Computed values

| Crystal | Symmetry | Case | Theory | Remark | Result |
|---|---|---|---|---|---|
| sinoite (Si₂ON₂) | - | vanadium on the silicon site | HSE06 | less sure for a partly filled d or f shell; the host's gap may be too narrow; this method missed its lab check | ε(0/1+) − Ev 1.62 eV; Ec − ε(0/1+) 4.98 eV; ε(1−/0) − Ev 3.30 eV; Ec − ε(1−/0) 3.29 eV |
| O interstitial in amorphous In-Zn-O (In:Zn = 1:1) | - | site of a peroxide dumbbell at defect charge 0, one O lying 2.02 Å from Zn and 2.24 Å from In, its partner 2.19 and 2.32 Å from two In atoms | r2SCAN | a learned potential made the glass; not checked against measurements, and a related check on crystals missed; one site in one model; includes a lasting rearrangement of the glass | ε(2−/0) − Ev 0.56 eV |
| 4H-SiC | - | Pd_{Si} center, hexagonal Si site, spin moment 3 μB in charge state -1 and 2 μB in charge state -2 | r2SCAN | this method missed its lab check | ε(2−/1−) − Ev 2.22 eV; Ec − ε(2−/1−) 0.38 eV |
| a vacancy of Te beside a vacancy of Te in the same plane in free-standing monolayer GaTe | - | - | r²SCAN+rVV10+SOC | the same atoms are lower as another defect; such values missed their lab check | ε(1+/2+) − Ev -0.42 eV; Ec − ε(1+/2+) 2.13 eV; ε(+2/+1) − E_vac -5.82 eV |
| ferroelectric orthorhombic ZrO₂ | - | Cr_{Zr} center | G0W0@r²SCAN + r²SCAN relaxation energies | less sure for a partly filled d or f shell; the host's gap may be too narrow; not converged with the cell's size; not checked against measurements | ε(1+/2+) − Ev 0.89 eV |
| Te on Se's site in free-standing monolayer GaSe | - | - | r²SCAN+rVV10+SOC | such values missed their lab check | ε(0/1+) − Ev -0.32 eV; Ec − ε(0/1+) 2.89 eV; ε(+1/0) − E_vac -6.38 eV; ε(1−/0) − Ev 2.99 eV; Ec − ε(1−/0) -0.42 eV; ε(0/-1) − E_vac -3.07 eV |
| molybdenum occupying one sulfur site in a single layer of 2H-MoS₂ in vacuum with both in-plane lattice constants expanded by 4% | - | - | dielectric-dependent range-separated hybrid r²SCAN | such values missed their lab check | ε(0/1+) − Ev 0.21 eV; Ec − ε(0/1+) 1.55 eV; ε(+1/0) − E_vac -6.16 eV; ε(1−/0) − Ev 1.33 eV; Ec − ε(1−/0) 0.43 eV; ε(0/-1) − E_vac -5.03 eV |
| monoclinic HfO₂ | - | Ta_{Hf} center, lowest-energy configuration for each charge state | r2SCAN | not checked against measurements | ε(1−/0) − Ev 4.34 eV; pressure coefficient of ε(0/-1) − EV 21 meV/GPa; pressure coefficient of EC − ε(0/-1) -16 meV/GPa |
| rhombohedral BaTiO₃ | - | Ge_{Ti} center | r²SCAN with HSE06 band edges + a polaron self-interaction correction | a charge may not be stable; the host's gap is unsure; the carriers probably lie mostly on the host's atoms | ε(0/1+) − Ev 0.60 eV; Ec − ε(0/1+) 3.36 eV |
| hexagonal La₂O₃ | P3̄m1 | Na_{La} center | r²SCAN with HSE06 band edges | r2SCAN misplaces the host's 4f levels; the host's gap may be too narrow; the carriers probably lie mostly on the host's atoms | ε(2−/0) − Ev 1.25 eV; Ec − ε(2−/0) 4.03 eV |
| rock salt MgO | - | Nᵢ center | G0W0@r²SCAN + r²SCAN relaxation energies | a lower state may be missing; the host's gap may be too narrow; not converged with the cell's size; not checked against measurements | ε(1−/0) − Ev 4.63 eV |
| cubic SrTiO₃ | - | Asᵢ center | r²SCAN with HSE06 band edges | a lower state may be missing; an unsure finite-size correction; the host's gap is unsure | ε(3+/5+) − Ev 1.60 eV; Ec − ε(3+/5+) 1.73 eV |
| diamond cubic Si | Fd-3m | Au on Si's site next to Te on Si's site, net spin 2 μB at charge +1 and 1 μB at charge 0 | HSE06 | the spin is unsure | ε(0/1+) − Ev 0.46 eV; Ec − ε(0/1+) 0.68 eV |
| B-Ta2O5 | C2/c | interstitial Li | HSE06 | a lower state may be missing; a less sure level; not converged with the cell's size; may be too deep; the host's gap is unsure; this method missed its lab check | ε(0/1+) − Ev 4.66 eV; Ec − ε(0/1+) 0.10 eV |
| zinc blende Ge₀.₅Si₀.₅ | - | Gd_{Si} center | r²SCAN with HSE06 band edges | not converged with the cell's size; a charge may not be stable; this method missed its lab check; 4f levels left out | ε(0/1+) − Ev 0.38 eV; Ec − ε(0/1+) 0.72 eV; ε(1−/0) − Ev 0.50 eV; Ec − ε(1−/0) 0.59 eV |
| Ru interstitial in a-Si₄O₅N₂ | - | ground-state site in each structural model, averaged over models | PBEsol on r²SCAN geometries | not checked against measurements; a learned potential made the glass; this method may prefer other sites | ε(1+/2+) − Ev 0.35 eV |